Computed values

Na$_{4}$ZnMnO$_{6}$ (space group C2, No. 5)
functional: r2SCAN+U
electron band mass: 6.10 m_0

Y$_{2}$ScZrN$_{4}$ (space group P2/m, No. 10)
functional: r2SCAN
elastic modulus c$_{11}$: 396 GPa
elastic modulus c$_{12}$: 101 GPa
elastic modulus c$_{13}$: 105 GPa
elastic modulus c$_{22}$: 397 GPa
elastic modulus c$_{23}$: 105 GPa
elastic modulus c$_{33}$: 410 GPa

Ba$_{3}$InBi$_{3}$ (space group Pnma, No. 62)
functional: r2SCAN+rVV10
density of states at the Fermi level: 0.010 per eV per atom

Y$_{2}$Ni$_{6}$SiB (space group R$\bar{3}$m, No. 166)
functional: r2SCAN
elastic modulus c$_{11}$: 210 GPa
elastic modulus c$_{12}$: 110 GPa
elastic modulus c$_{13}$: 129 GPa
elastic modulus c$_{33}$: 207 GPa
elastic modulus c$_{44}$: 71.1 GPa
elastic modulus c$_{14}$: -25.7 GPa

La$_{2}$MgVO$_{6}$ (space group P2$_{1}$/c, No. 14)
functional: r2SCAN+U
elastic modulus c$_{11}$: 306 GPa
elastic modulus c$_{12}$: 105 GPa
elastic modulus c$_{13}$: 113 GPa
elastic modulus c$_{22}$: 229 GPa
elastic modulus c$_{23}$: 86.5 GPa
elastic modulus c$_{33}$: 280 GPa

CsCe$_{2}$Br$_{7}$ (space group Pnma, No. 62)
functional: r2SCAN+U
net magnetization: 0.20 μ_B/atom

BaLa$_{5}$P$_{6}$ (space group C2/m, No. 12)
functional: r2SCAN+rVV10
mean Ba Bader volume: 26.2 Å^3
mean La Bader volume: 22.8 Å^3
mean P Bader volume: 34.0 Å^3

LuYO$_{3}$ (space group C2, No. 5)
functional: r2SCAN + spin-orbit coupling
spin splitting of the valence band: 10 meV
linear-in-k valence-band spin-splitting parameter: 0.10 eV Å
spin-splitting energy ΔE (CB): 0.00 meV